Task: estimate the DFT-r2SCAN result for the (110) surface of BaTiSb2 (I-42d).
Answer: adsorption energy of whole H2 in r2SCAN -0.15 eV

Task: estimate the r2SCANh result for Ir15Pd2Ag15S32 (P2).
Answer: volume 19.5 Å³/atom

Q: What does DFT-HSE06 give for LiSiSe2 (P-1)?
A: The theoretical band gap is 2.72 eV.

Q: What does DFT-r2SCAN give for Zr28CuC24 (R-3) (no spin)?
A: The volume is 14.1 Å³/atom.